crystal  case  theory  remark  result
reaction Ti(cyclo[CCHCHCHCH])(Cp)* → Ti(Cp)* + cyclo[CCHCHCHCH]* on Al-terminated Al3Ti(110)  -  r2SCAN+rVV10//rev-vdW-DF2  the same calculation in rev-vdW-DF2 missed its lab check  activation energy (E_a) relative to the adsorbed reactant state 0.53 eV
I-elimination step SiI₂N(C(CH₃)(NCH₃))(CH₃)(ad) → SiIN(C(CH₃)(NCH₃))(CH₃)(ad) + I(ad) on the Co/Si termination of CoSi(100)  -  rev-vdW-DF2  this method missed its lab check; the saddle has no imaginary mode on a rigid slab  activation energy (E_a) relative to the adsorbed reactant state 0.04 eV
the reaction Rh(CH3C(CH2)CH3)F5* → RhF5* + CH3C(CH2)CH3* on Al/Rh-terminated RhAl(110)  -  r2SCAN+rVV10//rev-vdW-DF2  the same calculation in rev-vdW-DF2 missed its lab check; only an estimate, as no saddle converged  activation energy (E_a) relative to the adsorbed reactant state 0.31 eV
dissociation of adsorbed AlH₂F into AlH₂* and F* on Al-terminated Al₃Ta(110)  -  optB88-vdW//rev-vdW-DF2  the same calculation in rev-vdW-DF2 missed its lab check; the top lies below the separated reactants or products  activation energy (E_a) relative to the adsorbed reactant state 0.63 eV; TS energy vs. gas-phase reactant -1.37 eV
elementary step cyclo[CH(SiI₃)CHCHCHCH]_ads → cyclo[CH(SiI₂)CHCHCHCH]_ads + I_ads at the Si-terminated CoSi₂(111) surface  -  optB88-vdW//rev-vdW-DF2  the same calculation in rev-vdW-DF2 missed its lab check  activation energy (E_a) relative to the adsorbed reactant state 0.71 eV; TS energy vs. gas-phase reactant -0.52 eV
the reaction Si2Cl6* → SiCl2SiCl3* + Cl* on Si-terminated tetragonal MoSi2(112) precovered with 9.7 O per nm²  1.24 nm² cell  optB88-vdW//rev-vdW-DF2  the same calculation in rev-vdW-DF2 missed its lab check on clean surfaces' barriers; the surface itself rearranges; the layer rearranges into a lower form than its reference; the layer has a lower arrangement that the search missed; counts from the reactant's rearranged layer; the search may have missed a lower arrangement of the layer; may include a further rebuilding of the surface; the barrier may be too low, as DFT didn't follow the whole path  activation energy (E_a) relative to the adsorbed reactant state 1.00 eV; reverse barrier height, E_b,rev, from products at infinite separation on the surface 2.24 eV
reaction Al(N(CH3)2)* → Al* + N(CH3)2* on Al/Ni-terminated NiAl(110) precovered with 6.4 O per nm²  surface cell area 0.94 nm²  RPBE//rev-vdW-DF2  the surface itself rearranges; the search may have missed a lower arrangement of the layer  activation energy (E_a) relative to the adsorbed reactant state 1.71 eV; reverse barrier height, E_b,rev, from products at infinite separation on the surface 0.46 eV; ΔE_TS relative to the clean surface (gas-phase reference for both) -0.55 eV
CHCHC* → CHCC* + H* on the Sc/Si-terminated ScSi(010) surface (lattice constants c < a < b)  -  rev-vdW-DF2  this method missed its lab check  activation energy (E_a) relative to the adsorbed reactant state 1.61 eV